O2 Ti5, slab cut parallel to the (001) plane, ~8 Å thick, outermost Ti replaced by Hf | GGA-PBEsol | average DOS within approximately ±0.2 eV of the Fermi level 0.854 states/eV per atom
Ta4 Ti1 W5 in P4/mmm, (110)-oriented surface, d$_{slab}$ = 4.5 Å | r²SCAN (remark: doubtful) | average DOS within approximately ±0.2 eV of the Fermi level 1.413 states/eV per atom
Sr2GeO4 in P21/m | r²SCAN | heat of formation -2.71 eV atom⁻¹
Ti3Si2 in P4/mbm, neutral N interstitial, 30-atom cell | LDA | average DOS within approximately ±0.4 eV of the Fermi level 0.651 states/eV per atom
Sn4PtS10 in C2/m, sheet, 2 layers | r2SCAN+D3(BJ) | E$_{vac}$ − E$_{CBM}$ 4.86 eV
Mg2 Mn1 Ni3 in P6$_3$/mmc, (10$\bar{1}$0)-oriented surface, d$_{slab}$ = 8.4 Å | HISS (remark: doubtful) | work function φ 3.86 eV
N3 Ti4 in Cmmm, Sn substituting for Ti (5-fold site), 1/16 substitution | HISS | average DOS within approximately ±0.4 eV of the Fermi level 0.357 states/eV per atom
TiCoNi2Si2 in P21/m, (001) surface, 13.9 Å film | HSE | theoretical electronic band gap 0.00 eV